First-principles data

compound	system	functional	remark	net atomic charge on Xe (Bader) [e]	max. atomic displ. (host atoms) [Å]	energy cost of deforming the glass [eV]
vitreous GeS2	one Xe atom, energetically preferred site in one glass model, centered 2.87 Å from the nearest atom of the unperturbed network, closest approach Xe–S at 3.55 Å, guest at rest	r2SCAN+rVV10	a learned potential made the glass	0.02	0.82	0.23